Calculated properties

## an adatom of Bi on free-standing monolayer GaSe
dielectric-dependent range-separated hybrid r2SCAN results
remark: such values missed their lab check
charge-state transition level (+/0) referenced to the VBM: 1.47 eV
charge-state transition level (+/0) under the CBM: 2.27 eV
vacuum-aligned ε(+1/0): -5.32 eV

## amorphous In-Ga-O with In:Ga = 1:1, O atom (bonded to 2 In and 1 Ga; 2.03 Å from the defect) at interstitial H (charge +1; as a hydroxyl; nearest metals In at 2.7 Å, In at 2.7 Å, In at 2.9 Å, Ga at 2.9 Å and In at 3.0 Å)
HSE06 on r2SCAN geometries results
remark: such values missed their lab check; a learned potential made the glass; the sign means little, as η is near 1
¹⁷O quadrupole coupling constant (C_Q): -3.92 MHz

## initially clean Ge(100)-p(2×2) with buckled dimers after adsorption of 9.4 Br atoms per nm², reaction HBr(g) → Br(surface) + 1/2 H2(g), 1.28 nm² surface cell
r2SCAN+rVV10 results
remark: this method missed its lab check on metals; a rebuilt layer, which a real surface needn't reach
average reaction energy from zero to this coverage: -1.07 eV

## wurtzite GaN, substitutional Si impurity at the N site (Si<sub>N</sub>), charge 0, spin 1/2, about C1 symmetry, nucleus: Ga with 3 N at 1.95 Å and 1 Si at 2.22 Å, 2.22 Å from the atom with the most spin
PBEsol on HSE06 geometries results
remark: the isotropic part lacks core polarization
isotropic hyperfine parameter a(⁶⁹Ga): -51.4 MHz
⁶⁹Ga anisotropic hyperfine parameter b (A∥ = a + 2b): -1.63 MHz

## 180° polarization domain wall on (21-30) in wurtzite-structure GaP, array of kinks spaced 2.5 cells apart on an IDB*, wall moves as the kinks move
r2SCAN+rVV10 results
average bond length of Ga in the domain interior: 2.354 Å
mean bond length d<sub>av</sub> of Ga in the domain-wall layer: 2.349 Å
mean bond length about Ga atoms at the energy maximum along the wall-migration path: 2.344 Å

## elementary step W(C<sub>2</sub>H<sub>5</sub>)F* + * → W(C<sub>2</sub>H<sub>5</sub>)* + F* on W(110)
RPBE//rev-vdW-DF2 results
forward barrier E<sub>a</sub>,fwd, referenced to the adsorbed reactant: 1.24 eV

## TaPt2 (Cmcm), r2SCAN structure, axes c < b < a
r2SCAN + spin-orbit coupling + Boltzmann transport with a constant mean free path results
remark: the same calculation in r2SCAN missed its lab check
ordinary low-field Hall coefficient R<sub>H</sub> for B ∥ a at 295 K (negative for electrons): 2.83 ×10⁻¹⁰ m³/C
ordinary low-field Hall coefficient R<sub>H</sub> for B ∥ b at 295 K (negative for electrons): -0.482 ×10⁻¹⁰ m³/C
ordinary part of the weak-field Hall coefficient at 295 K for H//c (R<sub>H</sub> < 0 if electron-like): 1.18 ×10⁻¹⁰ m³/C
direction-averaged initial slope dρ_H/dB of the ordinary Hall resistivity at 295 K (negative if electron-like): 1.18 ×10⁻¹⁰ m³/C

## gas-phase dissociation MoCl(NCMe)2⁻ (rearranged) → Mo(NCMe)2⁻ + Cl, NCMe: acetonitrile
ωB97M-V//ωB97X-D3(BJ) results
remark: not checked against measurements; spin-contaminated
0 K dissociation energy: 5.89 eV

## intermediate complex in the ligand exchange RhCl3 + AlI3 → RhCl2I + AlClI2 in the gas phase, singlet, with both the old and the new bonds
r2SCAN-D4//ωB97X-D3(BJ) results
remark: not checked against measurements; a ground state's spin is unsure
298 K enthalpy referenced to the isolated reactants: -219.7 kJ mol⁻¹

## C<sub>2</sub>H<sub>4</sub>_ads → CH<sub>2</sub>CH_ads + H_ads on aluminum-terminated RuAl(100)
RPBE//rev-vdW-DF2 results
forward barrier E<sub>a</sub>,fwd, referenced to the adsorbed reactant: 1.32 eV
transition-state energy relative to the gas-phase reactant: 0.82 eV

## MoF<sub>6</sub> adspecies on the Si termination of Mo<sub>3</sub>Si(110)
rev-vdW-DF2 results
remark: this method missed its lab check on binding energies
ΔG of adsorption at 200 °C and a pressure of 10 Pa, harmonic adsorbate model: -0.84 eV
ΔG of adsorption at 300 °C and a pressure of 10 Pa, harmonic adsorbate model: -0.61 eV
ΔG of adsorption at 400 °C and a pressure of 10 Pa, harmonic adsorbate model: -0.38 eV

## gaseous IrFCl⁺, quintet, cation of: chlorofluoroiridium
ωB97M-V//ωB97X-D3(BJ) results
remark: the singlet is spin-contaminated, so the true gap may differ much
E<sub>el</sub>(S = 0) − E<sub>el</sub>(S = 2): 0.47 eV

## amorphous SiO<sub>2</sub> with 4.1 OH per 100 Å² of surface, reaction O-H* + Hf(NMe2)4 → O-Hf(NMe2)3* + HNMe2 (Hf(NMe2)4 = tetrakis(dimethylamido)hafnium) at a full inhibitor layer of trimethoxy(propyl)silane (bound by Si(nPr)(OMe)3 + H* → SiC5H13O2* + CH4O; 2.8 per nm²), less one molecule per cell,, 1.45 nm² supercell
optB88-vdW//r2SCAN+rVV10 results
remark: not checked against measurements; one patch of a glass that a learned potential made; the slab has a lower form
TS energy relative to separated reactants: -1.17 eV
activation energy E<sub>a</sub> referenced to the adsorbed state: 0.07 eV
reaction energy before product desorption, relative to the separated reactants: -2.10 eV
ΔE<sub>rxn</sub> (separated reactants → separated products): -1.31 eV

## amorphous InGaZnO4 of low density (5.53 g/cm³), In atom (neighbours O at 2.04, 2.15, 2.22 and 2.35 Å; H at 1.72 Å; nearest metal Ga at 3.29 Å; 1.72 Å from the defect) at interstitial H (charge -1; as H on metal; nearest metals In at 1.7 Å, Zn at 2.7 Å, In at 2.7 Å, Zn at 3.9 Å and Ga at 3.9 Å)
LAK ΔSCF on r2SCAN geometries results
remark: not checked against measurements; a learned potential made the glass; usually not the lowest form at this charge; includes a lasting rearrangement of the glass; without the cell's charged background, about 0.2 eV higher per unit of positive charge
In 3d core-level binding energy shift relative to the In average in the defect-free film: 0.02 eV

## Ru<sub>2</sub>Al<sub>3</sub> (I4/mmm), substitutional Co impurity at the Al site (Co<sub>Al</sub>), 4e sublattice of Al
DFT (r2SCAN) results
remark: not checked against measurements
E<sub>f</sub> − E<sub>f</sub>,min for Co sites, Ru-rich limit bounded by zero native defect formation energy: 0.00 eV
E<sub>f</sub> − E<sub>f</sub>,min for Co sites, Al-rich limit bounded by zero native defect formation energy: 2.39 eV
formation energy relative to the most stable Co site, at the midpoint of the chemical potential range: 0.62 eV

## polar orthorhombic (Pca21) Hf<sub>0.5</sub>Zr<sub>0.5</sub>O<sub>2</sub> with Yb on 6.25% of the cation sites and compensating vacancies on 1.56% of the O sites, fully relaxed, single Hf<sub>15</sub>Zr<sub>15</sub>Yb<sub>2</sub>O<sub>63</sub> SQS
DFT-PBEsol results
remark: not checked against measurements; 4f levels left out
calculated VBM–CBM gap (counting any defect levels): 3.39 eV

## TiSi2 (Fddd), Ti-Si divacancy, with a the shortest axis and c the longest
DFT (r2SCAN) results
remark: this method missed its lab check on diffusion in compounds
effective defect formation energy in the stoichiometric compound at 300 °C: 4.53 eV

## Fe-doped, O-deficient tetragonal ZrO<sub>2</sub> (P42/nmc) with Fe on 18.8% of cation sites and compensating vacancies on 4.69% of O sites, fully relaxed, single Zr<sub>26</sub>Fe<sub>6</sub>O<sub>61</sub> SQS
r2SCAN+rVV10 results
remark: the tetragonal cell is distorted, and is tetragonal only on average; an electronic state is unsure
average effective coordination number of Fe: 4.6
average bond length l<sub>av</sub> of Fe: 1.969 Å
average effective coordination number of Zr: 6.6
average bond length l<sub>av</sub> of Zr: 2.144 Å
average effective coordination number of O: 3.3
average bond length l<sub>av</sub> of O: 2.112 Å

## monoclinic (P21/c) ZrO2 with Sc on 6.25% of the cation sites and Ta on 6.25% of the cation sites, stress-free, one quasi-random Zr28Sc2Ta2O64 cell
DFT-PBEsol results
remark: not checked against measurements
energy difference from the polar Pca2_1 phase, E − E(Pca2_1): -53.8 meV per formula unit

## diamond cubic Si (Fd-3m), Au–F complex (Au<sub>Si</sub>–F<sub>i</sub>), charge 0, spin 1, about Cs symmetry, nucleus: Si with 3 Si at 2.33 to 2.34 Å and 1 Au at 2.43 Å, with the most spin, mean of 3 alike
PBEsol on HSE06 geometries results
remark: the ground state is unsure
spin density integrated over the atom's Voronoi cell: 0.212 electrons

## LaRu<sub>2</sub>Si<sub>2</sub> (I4/mmm), relaxed using the r2SCAN functional
PBEsol + Boltzmann transport with a constant relaxation time results
remark: the same calculation in r2SCAN missed its lab check on Hall coefficients for a constant mean free path; so anisotropic that a polycrystal's value can lie far from the mean
ordinary low-field Hall coefficient R<sub>H</sub> for B ∥ a at 295 K (negative for electrons): 3.39 ×10⁻¹⁰ m³/C
ordinary part of the weak-field Hall coefficient at 295 K for H//c (R<sub>H</sub> < 0 if electron-like): 6.00 ×10⁻¹⁰ m³/C
direction-averaged initial slope dρ_H/dB of the ordinary Hall resistivity at 295 K (negative if electron-like): 4.26 ×10⁻¹⁰ m³/C

## CH<sub>2</sub>_ads → CH_ads + H_ads on silicon-terminated TaSi<sub>2</sub>(10-12)
harmonic transition-state theory on rev-vdW-DF2 results
remark: this method missed its lab check on barriers; the surface itself rearranges
log10 k<sub>fwd</sub> (s⁻¹) at 200 °C: 8.4
log10 k<sub>fwd</sub> (s⁻¹) at 300 °C: 9.2
log10 k<sub>fwd</sub> (s⁻¹) at 400 °C: 9.8

## BF3 adsorbed on bare Cu2O(111), coverage 0.81 per nm², intact
r2SCAN+rVV10 results
remark: not checked against measurements
E<sub>slab</sub>+ads − E<sub>slab</sub> − E<sub>ads</sub>,free: -1.33 eV

## anatase TiO2 (I41/amd), vacancy of O next to interstitial H, in its lowest form at each charge
hybrid DFT (HSE06) results
remark: the pair may not be bound; it may have changed its form; not checked against measurements
hydrostatic strain-induced shift in formation energy for charge state q = +3 at ΔV/V = -1.5%, with E<sub>F</sub> at the valence band maximum: 176 meV
strain-induced shift in formation energy under -2% in-plane biaxial strain on (001), q = +3, E<sub>F</sub> = E<sub>VBM</sub>: -33 meV
change in defect formation energy at -1% strain under uniaxial stress along [100] for charge state +3, most favorable orientation, Fermi level at the VBM: -53 meV